Computed values

According to r2SCAN+rVV10, Cs3K2AuSb2 in R-3m has a hole mass (in the ab plane) of 2.1 m_e and a hole mass (along c) of 0.80 m_e. At the r2SCAN+U level, orthorhombic MnEuCsO₃ in Cmcm shows a hole mass (along b) of 4.5 m_e, a hole mass (along c) of 4.9 m_e and a hole mass (along a) of 5.9 m_e. At the r2SCAN level, AmSb3O9 in Cmcm shows a hole mass (along c) of 15 m_e. At the r2SCAN+rVV10 level, monoclinic ZnNaCsCl₄ in P2₁/m shows a hole mass (along b) of 0.77 m_e and a hole mass (at 7° from the normal to the bc plane) of 18 m_e. At the r2SCAN level, K2Mg2TeO6 in C2/m shows a hole mass (along b) of 3.2 m_e, a hole mass (along a) of 5.1 m_e and a hole mass (normal to the ab plane) of 11 m_e. At the r2SCAN level, K3RuH7 in Fmm2 shows a hole mass (along b) of 14 m_e, a hole mass (along c) of 44 m_e and a hole mass (along a) of 45 m_e. At the r2SCAN level, Ba2CuGaS4 in P21/m shows a hole mass (along b) of 0.61 m_e, a hole mass (at 9° from c) of 3.9 m_e and a hole mass (at 9° from the normal to the bc plane) of 5.6 m_e. At the r2SCAN+rVV10 level, monoclinic CuAcPbS₃ in P2₁/m shows a hole mass (at 19° from [10−1]) of 1.8 m_e, a hole mass (along b) of 2.9 m_e and a hole mass (at 18° from [101]) of 9.4 m_e. According to r2SCAN, rhombohedral AlN in R3m has a hole mass (in the ab plane) of 4.0 m_e and a hole mass (along c) of 0.82 m_e. At the r2SCAN+rVV10 level, orthorhombic InBa₃P₃ in Cmce shows a hole mass (along c) of 0.64 m_e, a hole mass (along b) of 0.99 m_e and a hole mass (along a) of 4.6 m_e. According to r2SCAN+rVV10, triclinic C₁₃H₁₃N₃O₂S in P1̄ has a hole mass (at 9° from c) of 6.7 m_e, a hole mass (at 16° from [11−1]) of 17 m_e and a hole mass (at 18° from the normal to the bc plane) of 30 m_e. According to r2SCAN, Cs2Al(NO3)5 in P3121 has a hole mass (along c) of 25 m_e. According to r2SCAN+rVV10, Cu2Mg3Cl8 in C2/m has a hole mass (along b) of 5.3 m_e and a hole mass (at 4° from c) of 9.9 m_e. At the r2SCAN level, Rb2Li3GaO4 in Ibam shows a hole mass (along a) of 3.4 m_e, a hole mass (along b) of 4.0 m_e and a hole mass (along c) of 4.7 m_e. According to r2SCAN, Mg3PN in P21/m has a hole mass (along c) of 0.63 m_e, a hole mass (along b) of 1.1 m_e and a hole mass (normal to the bc plane) of 6.2 m_e. At the r2SCAN level, monoclinic LiYC₂O₆ in C2/c shows a hole mass (along a) of 1.5 m_e, a hole mass (along b) of 4.9 m_e and a hole mass (normal to the ab plane) of 5.4 m_e. At the r2SCAN+rVV10 level, orthorhombic Sn₂Ba₃O₇ in Cmmm shows a hole mass (along a) of 1.6 m_e, a hole mass (along b) of 3.4 m_e and a hole mass (along c) of 5.1 m_e. According to r2SCAN+rVV10, trigonal BiGaCsH in P3m1 has a hole mass (in the ab plane) of 0.25 m_e and a hole mass (along c) of 8.5 m_e. According to r2SCAN, monoclinic MgAuSe₂O₆ in C2/m has a hole mass (along b) of 3.6 m_e, a hole mass (along c) of 6.5 m_e and a hole mass (normal to the bc plane) of 48 m_e. According to r2SCAN, monoclinic RuSnTe in P2₁/c has a hole mass (normal to the ab plane) of 0.58 m_e, a hole mass (along b) of 0.67 m_e and a hole mass (along a) of 0.90 m_e. According to r2SCAN, rhombohedral ZrBi₂SrO₆ in R3 has a hole mass (in the ab plane) of 6.1 m_e and a hole mass (along c) of 17 m_e. At the r2SCAN+rVV10 level, C10H10CaO8S2 in P-1 shows a hole mass (at 2° from [1−10]) of 2.9 m_e and a hole mass (at 4° from [110]) of 16 m_e. According to r2SCAN+rVV10, monoclinic NbAgBaSe₄ in P2₁/m has a hole mass (normal to the bc plane) of 0.88 m_e, a hole mass (along b) of 1.2 m_e and a hole mass (along c) of 4.0 m_e. According to r2SCAN, rhombohedral BaHf₄P₆O₂₄ in R3̄ has a hole mass (in the ab plane) of 23 m_e and a hole mass (along c) of 18 m_e. According to r2SCAN, orthorhombic Mo₂Na₂O₇ in Cmce has a hole mass (along a) of 4.3 m_e, a hole mass (along b) of 13 m_e and a hole mass (along c) of 23 m_e. According to r2SCAN+rVV10, KBiSe2 in R-3m has a hole mass (in the ab plane) of 1.0 m_e and a hole mass (along c) of 14 m_e. At the r2SCAN+rVV10 level, tetragonal LaPS₄ in I4₁/acd shows a hole mass (in the ab plane) of 2.7 m_e and a hole mass (along c) of 8.4 m_e. According to r2SCAN+rVV10, triclinic C₁₂H₁₀N₆ in P1̄ has a hole mass (at 3° from c) of 4.5 m_e and a hole mass (at 13° from the normal to the bc plane) of 42 m_e. According to r2SCAN, monoclinic ZnBi₄O₉ in P2/c has a hole mass (along b) of 2.8 m_e, a hole mass (at 12° from [101]) of 4.6 m_e and a hole mass (at 10° from [10−1]) of 17 m_e. According to r2SCAN+U+rVV10, TlCoAsCl6 in P312 has a hole mass (in the ab plane) of 2.1 m_e and a hole mass (along c) of 1.2 m_e. According to r2SCAN+U, monoclinic GaCo₂AgF₈ in C2/m has a hole mass (along b) of 1.7 m_e and a hole mass (along c) of 8.2 m_e. According to r2SCAN, ferruccite (NaBF₄) has a hole mass (along a) of 5.2 m_e, a hole mass (along b) of 7.1 m_e and a hole mass (along c) of 23 m_e.